formula & space group & functional & remark & result \\
\hline
ZrTiSi2 & Pmc21 & PET-OMat-S (machine-learned potential) & - & lowest Γ-point phonon frequency excluding acoustic modes (imaginary reported as negative) 144.7 cm-1 \\
Mn$_{2}$CoNiP$_{2}$ & #31 & MACE-MPA-0 (machine-learned potential) & - & lowest Γ-point phonon frequency excluding acoustic modes (imaginary reported as negative) 124.9 cm-1 \\
ScVGe$_{4}$ & #22 & MACE-MPA-0 (machine-learned potential) & - & lowest Γ-point phonon frequency excluding acoustic modes (imaginary reported as negative) 73.15 cm-1 \\
ScVSi$_{2}$ & #31 & PET-OMAD-S (machine-learned potential) & - & lowest Γ-point phonon frequency excluding acoustic modes (imaginary reported as negative) 163.8 cm-1 \\
In5PAs4 & R3m & DFT-PBEsol & - & lowest Γ-point phonon frequency excluding acoustic modes (imaginary reported as negative) 30.99 cm-1 \\
zinc metatitanate (ZnTiO$_{3}$) & #33 & MACE-MPA-0 (machine-learned potential) & - & lowest Γ-point phonon frequency excluding acoustic modes (imaginary reported as negative) 78.35 cm-1 \\
Pb$_{5}$S$_{4}$Te & #87 & PET-OMat-S (machine-learned potential) & - & lowest Γ-point phonon frequency excluding acoustic modes (imaginary reported as negative) -47.83 cm-1 \\
Sn$_{2}$GeSTe$_{2}$ & #156 & DFT-PBEsol & - & lowest Γ-point phonon frequency excluding acoustic modes (imaginary reported as negative) 55.20 cm-1 \\
lithium indate (LiInO$_{2}$) & #166 & DFT-PBEsol & - & lowest Γ-point phonon frequency excluding acoustic modes (imaginary reported as negative) 112.5 cm-1; ε$_{∞}$ (isotropic average) 4.153; directionally averaged long-wavelength refractive index 2.038; birefringence (n$_{e}$ − n$_{o}$) -0.179 \\
WMoSi4 & C2/m & PET-OMat-S (machine-learned potential) & - & lowest Γ-point phonon frequency excluding acoustic modes (imaginary reported as negative) 153.8 cm-1 \\
TaNbAsP & #156 & DFT-PBE & - & lowest Γ-point phonon frequency excluding acoustic modes (imaginary reported as negative) 171.2 cm-1 \\
Hf2TiC3 & Immm & SevenNet-0 (machine-learned potential) & - & lowest Γ-point phonon frequency excluding acoustic modes (imaginary reported as negative) 124.3 cm-1 \\
Fe$_{2}$CoAl & #123 & MACE-MPA-0 (machine-learned potential) & doubtful: it relaxed to a cell whose proportions differ from the given one's by over 8% & lowest Γ-point phonon frequency excluding acoustic modes (imaginary reported as negative) 182.6 cm-1 \\
NiCuAl$_{2}$ & #44 & PET-OMat-S (machine-learned potential) & - & lowest Γ-point phonon frequency excluding acoustic modes (imaginary reported as negative) 135.8 cm-1 \\
NbSiC$_{2}$ & #186 & SevenNet-l3i5 (machine-learned potential) & - & lowest Γ-point phonon frequency excluding acoustic modes (imaginary reported as negative) 74.98 cm-1 \\
TiSiC$_{2}$ & #156 & DFT-PBE & - & lowest Γ-point phonon frequency excluding acoustic modes (imaginary reported as negative) 89.85 cm-1 \\
PdNiGeSi & #31 & DFT-PBE & - & lowest Γ-point phonon frequency excluding acoustic modes (imaginary reported as negative) 94.21 cm-1 \\
HfTaSi2 & R-3m & DFT-PBEsol & - & lowest Γ-point phonon frequency excluding acoustic modes (imaginary reported as negative) 116.2 cm-1 \\
SrCa2F6 & I4/mmm & PET-MAD-S 1.6 (machine-learned potential) & - & lowest Γ-point phonon frequency excluding acoustic modes (imaginary reported as negative) 105.3 cm-1 \\
InGaSeTe & #8 & PET-OMAD-S+D3(BJ) (machine-learned potential) & doubtful: it relaxed to a cell whose proportions differ from the given one's by over 8% & lowest Γ-point phonon frequency excluding acoustic modes (imaginary reported as negative) 55.10 cm-1 \\
MoSiC$_{2}$ & #186 & PET-OMAD-S (machine-learned potential) & - & lowest Γ-point phonon frequency excluding acoustic modes (imaginary reported as negative) 64.77 cm-1 \\
RuPt$_{4}$ & #139 & DFT-PBE & - & lowest Γ-point phonon frequency excluding acoustic modes (imaginary reported as negative) 62.04 cm-1 \\
Sr$_{3}$Ca$_{2}$O$_{5}$ & #12 & SevenNet-0+D3(BJ) (machine-learned potential) & - & lowest Γ-point phonon frequency excluding acoustic modes (imaginary reported as negative) 108.8 cm-1 \\
Cu2GaBi & P-6m2 & SevenNet-l3i5 (machine-learned potential) & - & lowest Γ-point phonon frequency excluding acoustic modes (imaginary reported as negative) 81.56 cm-1 \\
TiMoSi$_{2}$ & #31 & PET-OMat-S (machine-learned potential) & - & lowest Γ-point phonon frequency excluding acoustic modes (imaginary reported as negative) 166.0 cm-1 \\
Sr$_{2}$HfTiO$_{6}$ & #87 & MACE-MPA-0 (machine-learned potential) & - & lowest Γ-point phonon frequency excluding acoustic modes (imaginary reported as negative) -39.59 cm-1 \\
Ga$_{2}$Al$_{3}$PSb$_{4}$ & #160 & DFT-PBEsol & - & lowest Γ-point phonon frequency excluding acoustic modes (imaginary reported as negative) 36.21 cm-1 \\
PdPt$_{5}$Ge$_{3}$ & #38 & MACE-MPA-0 (machine-learned potential) & - & lowest Γ-point phonon frequency excluding acoustic modes (imaginary reported as negative) 42.29 cm-1 \\
PbCdTe$_{2}$ & #166 & DFT-PBEsol & - & lowest Γ-point phonon frequency excluding acoustic modes (imaginary reported as negative) 55.13 cm-1 \\
Sc$_{3}$In$_{2}$N$_{5}$ & #71 & DFT-PBEsol & - & lowest Γ-point phonon frequency excluding acoustic modes (imaginary reported as negative) 112.1 cm-1 \\
ThGaSi & #119 & MACE-MPA-0 (machine-learned potential) & - & lowest Γ-point phonon frequency excluding acoustic modes (imaginary reported as negative) 82.48 cm-1 \\
Li4Ag2InBi & R3m & MACE-MPA-0 (machine-learned potential) & - & lowest Γ-point phonon frequency excluding acoustic modes (imaginary reported as negative) 36.99 cm-1 \\